DFT results

At the r2SCAN+U level, CrLa2O7Sb in Imma, No. 74 shows an average volume per atom of 13.3 Å^3/atom.
According to r2SCAN meta-GGA, O6PtScTa in P42nm, No. 102 has a formation energy from the elements of -2.48 eV per atom.